Calculated properties

1. Li8TeSe3O16 (P2), neutral Li vacancy (site 3 of 5), 28-atom cell: DFT-LDA total spin moment ms of the cell 1 μ_B
2. KNaGdTaO5 (P4/nmm), F substituting for O (4-fold site), 1 in 20: HSE (remark: doubtful) total spin moment ms of the cell 27.5 μ_B, largest local magnetic moment (spin contribution) 6.829 μ_B
3. AlIn3As4 (Cm, no. 8), neutral In on the As site (InAs) (site 4 of 8), supercell size: 48 atoms: HSE (remark: doubtful) total spin moment ms of the cell 0.500 μ_B, largest local magnetic moment (spin contribution) 0.072 μ_B
4. Li2O (Fm-3m), Si substituting for O, 1 in 16: r²SCAN total spin moment ms of the cell 2 μ_B, largest local magnetic moment (spin contribution) 0.505 μ_B
5. TiO2-II, La-for-Ti substitution (LaTi), 1 out of 8: mTASK total spin moment ms of the cell 1 μ_B, largest local magnetic moment (spin contribution) 0.397 μ_B
6. NiCO5 (P1, no. 1), neutral O self-interstitial (O_{i}), supercell size: 35 atoms: r²SCAN (remark: doubtful: a missing or small moment may come from starting with too little spin, or none) total spin moment ms of the cell 10 μ_B
7. C40 CrSi2 (P6222), Li substituting for Si, 1 in 18: r²SCAN total spin moment ms of the cell 3 μ_B, largest local magnetic moment (spin contribution) 0.711 μ_B
8. Ga2Te2BrI (Cm), neutral Te-on-I antisite, 36-atom cell: vdW-DF2 total spin moment ms of the cell 1.013 μ_B, largest local magnetic moment (spin contribution) 0.358 μ_B
9. NaRb2As (P63/mmc, no. 194), Ge-for-As substitution (GeAs), 1 out of 8: DD-RSH-CAM total spin moment ms of the cell 3 μ_B
10. Al6C3N2 (R-3m, no. 166), S-for-C substitution (SC) (6-fold site), 1 out of 12: r²SCAN (remark: doubtful) total spin moment ms of the cell 0.444 μ_B, largest local magnetic moment (spin contribution) 0.018 μ_B
11. Ti2LaKO6 (C2/m, no. 12), F-for-O substitution (FO) (4-fold site), 1 out of 18: GGA-PBEsol total spin moment ms of the cell 1 μ_B, largest local magnetic moment (spin contribution) 0.210 μ_B
12. NbTeBr3 (P2/c), neutral Cu interstitial, 40-atom cell: DD-r²SCANH total spin moment ms of the cell 1 μ_B, largest local magnetic moment (spin contribution) 0.921 μ_B